DFT results

At the HSE06 level, Zr4V2C3 in P31m shows a V/N of 14.8 Å³/atom.

At the r2SCAN level, Zn$_{2}$Si in #225 (biaxially strained by +1% in the (001) plane) (remark: without LO-TO splitting) shows a highest phonon wavenumber at q = 0 (without LO–TO splitting) of 239 cm^-1.

According to MACE-MPA-0 (machine-learned potential), Al$_{4}$AsBi$_{3}$ in #25 has a lowest ω$_{opt}$(Γ) (< 0 if imaginary) of 44.09 cm^-1.

At the HSE06 level, K$_{2}$Cs$_{2}$SSe in #99 shows a calculated E$_{g}$^dir of 2.646 eV and a median of the energy distribution of optical transitions of 6.407 eV.

According to SevenNet-0 (machine-learned potential), Ti$_{2}$NbPt in #225 has a formation energy from the elements of -0.49 eV atom⁻¹.

At the PBEsol level, Mg$_{2}$Zn$_{2}$TeS$_{3}$ in #8 shows a formation energy from the elements of -0.94 eV atom⁻¹.

According to HSE06, In$_{2}$AlAs$_{2}$Sb in #119 (at p = 1.5 GPa) has a calculated E$_{g}$^dir of 0.904 eV.

At the LDA level, Sc$_{2}$ZnGeN$_{4}$ in #82 shows a V/N of 12.4 Å³/atom.

At the B3PW91 level, cubic gallium(III) antimonide shows a calculated bandgap of 0.96 eV. Experiment gives it a band gap of 0.7 eV (cubic, 300 K).

At the HSE06 level, LiNbO3-type magnesium titanium trioxide (-1% uniaxial strain parallel to [0001]) shows a calculated E$_{g}$^dir of 5.249 eV. In the lab, unstrained MgTiO3 (R-3) shows a band gap of 3.7 eV (298 K).

At the vdW-DF-cx level, Ta$_{3}$S$_{2}$ in #139 shows a lowest ω$_{opt}$(Γ) (< 0 if imaginary) of 68.69 cm^-1.

According to HISS, Mo2RhCu in Pmmm has a calculated bandgap of 0.00 eV.

According to optB86b-vdW, Ta$_{3}$Pd$_{2}$Zn in #99 has an electronic density of states near the Fermi level (within about 0.2 eV) of 0.758 states/eV per atom.

At the r2SCAN level, Sn$_{5}$S$_{2}$Se$_{2}$Te in #160 (remark: without LO-TO splitting) shows a highest phonon wavenumber at q = 0 (without LO–TO splitting) of 219 cm^-1.

At the LDA level, Mo$_{6}$B$_{2}$Ge in #149 shows a formation energy from the elements of 0.23 eV atom⁻¹.

According to GAM, Cu3Au-type Pt$_{3}$Cd (biaxially strained by +0.8% in the (001) plane) (remark: without LO-TO splitting) has a highest phonon wavenumber at q = 0 (without LO–TO splitting) of 189 cm^-1.

At the HSE03 level, BaLuO$_{6}$Br in #149 (at p = 3 GPa) shows a calculated E$_{g}$^dir of 2.756 eV.

According to r2SCAN+D3(BJ), LaIrH$_{6}$ in #166 has a m$_{e}$* of 0.67 m_e.

At the r2SCAN level, InGa$_{4}$N$_{5}$ in #119 shows a lowest ω$_{opt}$(Γ) (< 0 if imaginary) of 98.76 cm^-1.

At the PBEsol level, Cs$_{2}$TlVSe$_{4}$ in #121 (-1.5% uniaxial strain parallel to [110]) (remark: without LO-TO splitting) shows a highest phonon wavenumber at q = 0 (without LO–TO splitting) of 381 cm^-1.

At the AM05 level, dicesium selenide in #225 shows a V/N of 49.9 Å³/atom.

At the MS-PBEl level, Rb$_{2}$TeO$_{2}$F$_{4}$ in #87 shows a m$_{e}$* of 1.11 m_e.

At the r2SCAN+D3(BJ) level, Sr$_{2}$CaMgO$_{4}$ in #119 shows a V/N of 14.4 Å³/atom.

According to r2SCAN, Mg$_{3}$Ti$_{2}$ in #166 has a formation energy from the elements of 0.06 eV atom⁻¹.